Simulation summary

A freestanding sheet of ordered CrCl₁.₅Br₁.₅ was studied in RPBE+U, where its harmonic mean of the directional hole effective masses equals 1.387 mₑ and its largest local spin magnetic moment μ_spin equals 3.208 μB.
Within PBE, zircon-type ScAsO₄ [I4₁/amd] is found to have a density ρ of 4.237 g/cm^3, a mean nearest-neighbor separation of 1.794 angstrom, a lattice parameter a of 6.825 angstrom, a lattice constant c of 6.188 angstrom and an average distance from Sc to its 8 nearest neighbors of 2.248 angstrom. As measured, ScAsO4 (I41/amd) has a = 6.72, c = 6.112 Å (zircon type).
Within PBEsol, TaCu (10-10) [R-3m] (d_slab = 4.8 Å) is found to have a mean nearest-neighbor separation of 2.568 angstrom, a geometric slab thickness excluding atomic radii of 3.954 angstrom and a minimum atomic pair distance r_min of 2.513 angstrom.
P substituting for Se (next to 3 Hf) in HfZrS2Se2 [P3m1] (1 in 8) was studied in HSEsol (remark: doubtful), where its total spin magnetic moment of the cell equals 0.000 μB and its largest local spin magnetic moment μ_spin equals 0.000 μB.
Within PBE+D3(BJ), a freestanding sheet of Bi₂Sb₄Te₉ [C2/m] (layer number N = 1) is found to have an electron affinity χ of 4.22 eV.
N at the C position (NC) (next to 4 Si) in TiSi₂C₃ [P6₃mc] (16.7% N doping) was studied in r2SCAN, where its lattice parameter a equals 3.115 angstrom, its lattice constant c equals 15.83 angstrom, its ⟨dNN⟩ (dopant site, 4-fold coordination) equals 1.932 angstrom and its per-atom volume change ΔV/V0 equals -1.390 %.
TaN [P-62m] was studied in PET-OMat-S (machine-learned potential), where its formation energy equals -1.19 eV atom⁻¹. In experiments on TaN (phase not stated), the formation enthalpy is -58.2 kcal/mol, or -1.26 eV/atom (298 K).
A neutral In vacancy (VIn) in chalcopyrite LiInTe₂ (32-atom supercell, elemental reference states) was studied in PBEsol, where its formation enthalpy equals 2.75 eV.